First-principles data

| Compound | Symmetry | Method | Computed band gap [eV] |
|---|---|---|---|
| LaSc$_{2}$Ga$_{4}$ | Immm, no. 71 | r²SCAN | 0.00 |
| AgBeCl$_{3}$ | P2$_{1}$/c, no. 14 | HSE | 4.72 |
| MgV$_{3}$O$_{4}$F$_{4}$ | Pm, no. 6 | r2SCAN+U | 0.62 |
| AgV4S8 | C2/m | HSE | 0.05 |
| TiWO4 | P2/m | HSE | 0.61 |
| La$_{3}$AgFe$_{4}$O$_{12}$ | Pm, no. 6 | HSE | 0.00 |
| BaZnAsF | P4/nmm, no. 129 | HSE | 1.01 |
| BiCu$_{7}$O$_{12}$ | Im$\bar{3}$, no. 204 | HSE | 1.80 |
| BaPdCl$_{6}$ | C2/c, no. 15 | r2SCAN+rVV10 | 1.44 |
| C$_{2}$H$_{3}$CuN$_{4}$ | P2$_{1}$/c, no. 14 | HSE | 4.03 |
| CdFe$_{2}$F$_{6}$ | P4$_{2}$/mnm, no. 136 | HSE | 2.56 |
| C$_{13}$H$_{10}$Cl$_{2}$N$_{2}$PtS | P$\bar{1}$, no. 2 | HSE | 2.28 |
| Ag$_{2}$TiTe$_{3}$O$_{12}$ | C2/m, no. 12 | r²SCAN | 1.39 |
| La$_{3}$AgIn$_{2}$ | P4/mmm, no. 123 | r²SCAN | 0.00 |
| Na$_{2}$PdCl$_{5}$ | Cmcm, no. 63 | HSE | 0.00 |
| InSnVBr$_{6}$ | P312, no. 149 | r2SCAN+U+rVV10 | 0.13 |
| K$_{3}$Pd$_{2}$O$_{4}$ | Cmcm, no. 63 | HSE | 0.69 |
| La$_{2}$CoFeO$_{6}$ | Fm$\bar{3}$m, no. 225 | HSE | 3.82 |
| Rb$_{2}$PdS$_{2}$ | Immm, no. 71 | HSE | 2.28 |
| NiPtAs$_{4}$ | P2$_{1}$/c, no. 14 | HSE | 0.00 |
| MnPO4 | P-1 | r2SCAN+U | 1.55 |
| TlRhBr$_{6}$ | C2/m, no. 12 | r2SCAN+rVV10 | 1.19 |
| Ca$_{2}$Au$_{7}$Ga | P$\bar{4}$m2, no. 115 | HSE | 0.00 |
| Li7US6 | R3, no. 146 | HSE | 2.98 |